{"formula": "ZnSe (F-43m) with P on 6.25% of the Se sites (1.4×10²¹ cm⁻³)", "case": "periodic array of neutral dopants, at the undoped r2SCAN lattice, no spin-orbit coupling", "xc": "LAK on r2SCAN geometries", "remark": "the same calculation in HSE06 missed its lab check", "upward shift of the absorption onset energy [eV]": 0.315}
{"formula": "wurtzite CdS (P63mc) with Cl on 6.25% of the S sites (1.2×10²¹ cm⁻³)", "case": "periodic array of neutral dopants, at the undoped r2SCAN+rVV10 lattice, no spin-orbit coupling", "xc": "r²SCAN", "remark": "the same calculation in HSE06 missed its lab check", "increase in the optical gap ΔEg,opt (undoped host, rigid bands, equal electron density) [eV]": 1.576, "m*_opt (undoped host, rigid bands, same electron concentration) [mₑ]": 0.508, "unscreened plasma energy Ep for an equal density of conduction electrons in the frozen band structure of the undoped crystal [eV]": 1.84}
{"formula": "R3m γ-InSe with 6.25% As_Se (As concentration 1.1×10²¹ cm⁻³)", "case": "bulk vdW solid, neutral dopant array, 3-fold In-coordinated site in the lower half of the layer (z), undoped-host lattice parameters from r2SCAN+rVV10, site point group 3m, SOC off", "xc": "r2SCAN on r2SCAN+rVV10 geometries", "remark": "the same calculation in HSE06 missed its lab check; another form is close in energy, and other methods may prefer it", "upward shift of the absorption onset energy [eV]": 0.626}
{"formula": "InSb:Be (F-43m, N_Be = 9.0×10²⁰ cm⁻³, 6.25% of In sites)", "case": "ordered neutral dopants, r2SCAN+rVV10 lattice parameters of the pristine host, spin-orbit coupling neglected", "xc": "TASK on r2SCAN geometries", "remark": "the same calculation in HSE06 missed its lab check", "upward shift of the absorption onset energy [eV]": 0.678, "m*_opt (holes) [mₑ]": 0.399, "Drude plasma frequency [eV]": 1.77}
{"formula": "Mg-doped GaAlAs2 (P-4m2, 6.25% of Ga sites substituted, 6.8×10²⁰ cm⁻³)", "case": "periodically doped ordered alloy, neutral impurities, r2SCAN cell parameters from before doping, excluding SOC", "xc": "LAK on r2SCAN geometries", "remark": "the same calculation in HSE06 missed its lab check", "Burstein–Moss shift ΔEBM (undoped host, rigid bands, same hole concentration) [eV]": 0.220, "optical mass m_opt of the pristine host in the rigid-band approximation (RBA) at equivalent hole doping [mₑ]": 0.498, "unscreened plasma energy Ep for an equal density of holes in the frozen band structure of the undoped crystal [eV]": 1.38}
{"formula": "ZnSe (F-43m) with As on 6.25% of the Se sites (1.4×10²¹ cm⁻³)", "case": "periodic array of neutral dopants, at the undoped r2SCAN lattice, no spin-orbit coupling", "xc": "LAK on r2SCAN geometries", "remark": "the same calculation in HSE06 missed its lab check", "Burstein–Moss shift ΔEBM (undoped host, rigid bands, same hole concentration) [eV]": 0.414, "optical mass m_opt of the pristine host in the rigid-band approximation (RBA) at equivalent hole doping [mₑ]": 0.741, "unscreened plasma energy Ep for an equal density of holes in the frozen band structure of the undoped crystal [eV]": 1.60}
{"formula": "substitutionally W-doped MgZnO2 (Pmc21), W_Mg on 3.12% of the Mg sites, 6.6×10²⁰ cm⁻³", "case": "ordered-alloy crystal, periodically repeated neutral dopant, fixed undoped r2SCAN cell, mirror-only (m) site, no spin–orbit coupling", "xc": "LAK on r2SCAN geometries", "remark": "the same calculation in HSE06 missed its lab check; another form is close in energy, and other methods may prefer it", "increase in the optical gap ΔEg,opt (undoped host, rigid bands, equal electron density) [eV]": 0.746, "m*_opt (undoped host, rigid bands, same electron concentration) [mₑ]": 0.441, "unscreened plasma energy Ep for an equal density of conduction electrons in the frozen band structure of the undoped crystal [eV]": 1.44}
{"formula": "InGaZnO4 (R3m) with Ta on 4% of the Ga sites (4.9×10²⁰ cm⁻³)", "case": "crystal with Ga and Zn in separate layers, periodic array of neutral dopants, at the undoped r2SCAN lattice, no spin-orbit coupling", "xc": "LAK on r2SCAN geometries", "remark": "the same calculation in HSE06 missed its lab check", "increase in the optical gap ΔEg,opt (undoped host, rigid bands, equal electron density) [eV]": 1.119, "m*_opt (undoped host, rigid bands, same electron concentration) [mₑ]": 0.417, "unscreened plasma energy Ep for an equal density of conduction electrons in the frozen band structure of the undoped crystal [eV]": 1.80}
{"formula": "GaSb (F-43m) with Si on 1.56% of the Ga sites (2.7×10²⁰ cm⁻³)", "case": "periodic array of neutral dopants, at the undoped r2SCAN+rVV10 lattice, no spin-orbit coupling", "xc": "TASK on r2SCAN geometries", "remark": "the same calculation in HSE06 missed its lab check", "increase in the optical gap ΔEg,opt (undoped host, rigid bands, equal electron density) [eV]": 0.464, "m*_opt (undoped host, rigid bands, same electron concentration) [mₑ]": 0.160, "unscreened plasma energy Ep for an equal density of conduction electrons in the frozen band structure of the undoped crystal [eV]": 1.54}
{"formula": "SnO2 (P42/mnm) with a substitutional iodine concentration of 1.7×10²¹ cm⁻³ (3.12% of the oxygen positions)", "case": "periodic array of neutral dopants, undoped r2SCAN lattice, site symmetry m, no SOC", "xc": "TASK on r2SCAN geometries", "remark": "the same calculation in HSE06 missed its lab check; the host is distorted throughout the cell; another form is close in energy, and other methods may prefer it", "increase in the optical gap ΔEg,opt (undoped host, rigid bands, equal electron density) [eV]": 1.736, "m*_opt (undoped host, rigid bands, same electron concentration) [mₑ]": 0.458, "unscreened plasma energy Ep for an equal density of conduction electrons in the frozen band structure of the undoped crystal [eV]": 2.28}
{"formula": "substitutionally Nb-doped MgZnO2 (Pmc21), Nb_Zn on 3.12% of the Zn sites, 6.6×10²⁰ cm⁻³", "case": "periodically doped ordered alloy, neutral impurities, r2SCAN cell parameters from before doping, excluding SOC", "xc": "r²SCAN", "remark": "the same calculation in HSE06 missed its lab check", "increase in the optical gap ΔEg,opt (undoped host, rigid bands, equal electron density) [eV]": 0.760, "m*_opt (undoped host, rigid bands, same electron concentration) [mₑ]": 0.439, "unscreened plasma energy Ep for an equal density of conduction electrons in the frozen band structure of the undoped crystal [eV]": 1.44}
{"formula": "2H-MoTe2 (P63/mmc) with Br on 1.56% of the Te sites (4.1×10²⁰ cm⁻³)", "case": "bulk layered crystal, periodic array of neutral dopants, at the undoped r2SCAN+rVV10 lattice, site symmetry 3m, no spin-orbit coupling", "xc": "TASK on r2SCAN+rVV10 geometries", "remark": "the same calculation in HSE06 missed its lab check; another form is close in energy, and other methods may prefer it", "increase in the optical gap ΔEg,opt (undoped host, rigid bands, equal electron density) [eV]": 0.059, "m*_opt (undoped host, rigid bands, same electron concentration) [mₑ]": 0.713, "unscreened plasma energy Ep for an equal density of conduction electrons in the frozen band structure of the undoped crystal [eV]": 0.885}
{"formula": "R3m γ-InSe with 3.12% Br_Se (Br concentration 5.3×10²⁰ cm⁻³)", "case": "bulk layered crystal, ordered array of neutral dopants, site bonded to 3 In in the upper half of its layer (along z), undoped r2SCAN+rVV10 lattice, site symmetry 3m, no SOC", "xc": "LAK on r2SCAN+rVV10 geometries", "remark": "the same calculation in HSE06 missed its lab check; another form is close in energy, and other methods may prefer it", "increase in the optical gap ΔEg,opt (undoped host, rigid bands, equal electron density) [eV]": 0.749, "m*_opt (undoped host, rigid bands, same electron concentration) [mₑ]": 0.353, "unscreened plasma energy Ep for an equal density of conduction electrons in the frozen band structure of the undoped crystal [eV]": 1.44}
{"formula": "In2O3 (Ia-3) with Cl on 1.04% of the O sites (4.8×10²⁰ cm⁻³)", "case": "periodic array of neutral dopants, at the undoped r2SCAN lattice, no spin-orbit coupling", "xc": "LAK on r2SCAN geometries", "remark": "the same calculation in HSE06 missed its lab check", "increase in the optical gap ΔEg,opt (undoped host, rigid bands, equal electron density) [eV]": 0.821, "m*_opt (undoped host, rigid bands, same electron concentration) [mₑ]": 0.335, "unscreened plasma energy Ep for an equal density of conduction electrons in the frozen band structure of the undoped crystal [eV]": 1.40}
{"formula": "2H-CdSe (P6₃mc) doped with Al at 6.25% of the Cd sites (1.1×10²¹ Al per cm³)", "case": "ordered neutral dopants, r2SCAN+rVV10 lattice parameters of the pristine host, spin-orbit coupling neglected", "xc": "r²SCAN", "remark": "the same calculation in HSE06 missed its lab check", "increase in the optical gap ΔEg,opt (undoped host, rigid bands, equal electron density) [eV]": 1.556, "m*_opt (undoped host, rigid bands, same electron concentration) [mₑ]": 0.470, "unscreened plasma energy Ep for an equal density of conduction electrons in the frozen band structure of the undoped crystal [eV]": 1.80}
{"formula": "wurtzite CdSe (P63mc) with Al on 1.39% of the Cd sites (2.4×10²⁰ cm⁻³)", "case": "periodic array of neutral dopants, at the undoped r2SCAN+rVV10 lattice, no spin-orbit coupling", "xc": "LAK on r2SCAN geometries", "remark": "the same calculation in HSE06 missed its lab check", "increase in the optical gap ΔEg,opt (undoped host, rigid bands, equal electron density) [eV]": 0.829, "m*_opt (undoped host, rigid bands, same electron concentration) [mₑ]": 0.269, "unscreened plasma energy Ep for an equal density of conduction electrons in the frozen band structure of the undoped crystal [eV]": 1.12}
{"formula": "InSb:Mg (F-43m, N_Mg = 4.5×10²⁰ cm⁻³, 3.12% of In sites)", "case": "ordered neutral dopants, r2SCAN+rVV10 lattice parameters of the pristine host, spin-orbit coupling neglected", "xc": "HSE06 on r2SCAN geometries", "remark": "this method missed its lab check", "Burstein–Moss shift ΔEBM (undoped host, rigid bands, same hole concentration) [eV]": 0.402, "optical mass m_opt of the pristine host in the rigid-band approximation (RBA) at equivalent hole doping [mₑ]": 0.370, "unscreened plasma energy Ep for an equal density of holes in the frozen band structure of the undoped crystal [eV]": 1.30}
{"formula": "InGaZnO4 (R3m) with Hf on 4% of the Zn sites (4.9×10²⁰ cm⁻³)", "case": "crystal with Ga and Zn in separate layers, periodic array of neutral dopants, at the undoped r2SCAN lattice, no spin-orbit coupling", "xc": "LAK on r2SCAN geometries", "remark": "the same calculation in HSE06 missed its lab check", "increase in the optical gap ΔEg,opt (undoped host, rigid bands, equal electron density) [eV]": 1.119, "m*_opt (undoped host, rigid bands, same electron concentration) [mₑ]": 0.417, "unscreened plasma energy Ep for an equal density of conduction electrons in the frozen band structure of the undoped crystal [eV]": 1.80}
{"formula": "CdTe:Li (F-43m, N_Li = 4.5×10²⁰ cm⁻³, 3.12% of Cd sites)", "case": "ordered neutral dopants, r2SCAN+rVV10 lattice parameters of the pristine host, spin-orbit coupling neglected", "xc": "HSE06 on r2SCAN geometries", "remark": "this method missed its lab check", "upward shift of the absorption onset energy [eV]": 0.308, "m*_opt (holes) [mₑ]": 0.606, "Drude plasma frequency [eV]": 1.01}
{"formula": "InN (P63mc) with C on 6.25% of the In sites (2.0×10²¹ cm⁻³)", "case": "periodic array of neutral dopants, at the undoped r2SCAN lattice, site symmetry m, no spin-orbit coupling", "xc": "r²SCAN", "remark": "the same calculation in HSE06 missed its lab check; the host is distorted throughout the cell", "optical bandgap increase of the undoped host with as many excess electrons in a homogeneous neutralizing background [eV]": 2.300, "optical effective mass of the undoped host with the same number of electrons added in a jellium background [mₑ]": 0.577, "unscreened Drude plasma energy with the dopants replaced by jellium at the same free-electron density [eV]": 2.19}
{"formula": "Br-doped cubic ZnS (F-43m) with 6.25% of the S sites substituted (1.6×10²¹ cm⁻³)", "case": "periodic neutral impurities, r2SCAN lattice of the undoped host, spin-orbit coupling neglected", "xc": "HSE06 on r2SCAN geometries", "remark": "this method missed its lab check; the sampled k-points may miss some valleys", "optical bandgap increase of the undoped host with as many excess electrons in a homogeneous neutralizing background [eV]": 1.252, "optical effective mass of the undoped host with the same number of electrons added in a jellium background [mₑ]": 0.462, "unscreened Drude plasma energy with the dopants replaced by jellium at the same free-electron density [eV]": 2.18}
{"formula": "GaSb:Se (F-43m, N_Se = 2.7×10²⁰ cm⁻³, 1.56% of Sb sites)", "case": "ordered neutral dopants, r2SCAN+rVV10 lattice parameters of the pristine host, spin-orbit coupling neglected", "xc": "LAK on r2SCAN geometries", "remark": "the same calculation in HSE06 missed its lab check", "increase in the optical gap ΔEg,opt (undoped host, rigid bands, equal electron density) [eV]": 0.387, "m*_opt (undoped host, rigid bands, same electron concentration) [mₑ]": 0.162, "unscreened plasma energy Ep for an equal density of conduction electrons in the frozen band structure of the undoped crystal [eV]": 1.53}
{"formula": "crystalline InGaZnO4 (R3m) at a substitutional Ce doping level of 1.4×10²¹/cm³ (In-site fraction 11.1%)", "case": "Ga and Zn ordered into separate layers, periodic impurities in the neutral charge state, lattice vectors from r2SCAN before doping, SOC off", "xc": "LAK on r2SCAN geometries", "remark": "the same calculation in HSE06 missed its lab check; dopant states pin the Fermi level, so the carrier count is an estimate", "increase in the optical gap ΔEg,opt (undoped host, rigid bands, equal electron density) [eV]": 0.706, "m*_opt (undoped host, rigid bands, same electron concentration) [mₑ]": 0.348, "unscreened plasma energy Ep for an equal density of conduction electrons in the frozen band structure of the undoped crystal [eV]": 1.29}
{"formula": "ZnSe (F-43m) with Cl on 1.56% of the Se sites (3.4×10²⁰ cm⁻³)", "case": "periodic array of neutral dopants, at the undoped r2SCAN lattice, no spin-orbit coupling", "xc": "LAK on r2SCAN geometries", "remark": "the same calculation in HSE06 missed its lab check", "increase in the optical gap ΔEg,opt (undoped host, rigid bands, equal electron density) [eV]": 0.876, "m*_opt (undoped host, rigid bands, same electron concentration) [mₑ]": 0.312, "unscreened plasma energy Ep for an equal density of conduction electrons in the frozen band structure of the undoped crystal [eV]": 1.23}